DFT results

B4Ni4Y (P4_2/nmc) | r2SCAN | shear modulus 67.3 GPa | Young's modulus 183 GPa